Calculated properties

Pd5Ni2 (I4/mmm, No. 139) was studied in MEAM (force field), where its lowest zone-center optical phonon frequency (negative if imaginary) equals 63.65 1/cm. A 2D slab of InClBr2 (P1, No. 1) (2 ML) was studied in HSE06+D3, where its theoretical minimum vertical band gap equals 4.400 eV. CsBeF3 (001) (P212121, No. 19) (d_slab = 12.9 Å) was studied in SevenNet-0 (machine-learned potential), where its E_surf equals 0.13 J m-2. NbTeBr3 (P2/c) was studied in HSE06+D3(BJ), where its theoretical largest energy gap near the Fermi level equals 1.508 eV and its theoretical ε(lowest unoccupied) − ε(highest occupied) equals 1.508 eV. Within r2SCAN, V_Rb^× in Rb2NaNbOF5 (I4mm, No. 107) (30-atom supercell, elemental reference states) is found to have a ΔEf of 1.22 eV. Within HSE06, Lu_La in BaLa2RuO6 (R-3, No. 148) (1 of 8 replaced) is found to have a theoretical ε(lowest unoccupied) − ε(highest occupied) of 2.094 eV, a net spin magnetic moment per cell of 8 μ_B and a maximum atom-resolved spin moment of 1.621 μ_B. Within HSE06+D3, a sheet of Bi2Sb2Se3Te3 (P2/m) (1 layer) is found to have an EA of 4.82 eV. Within r2SCAN, a 2D slab of ordered MoS1.4Se0.2Te0.4 is found to have an a of 3.270 Å, a lattice parameter b of 28.11 Å and an out-of-plane distance between the outermost atoms of 4.011 Å.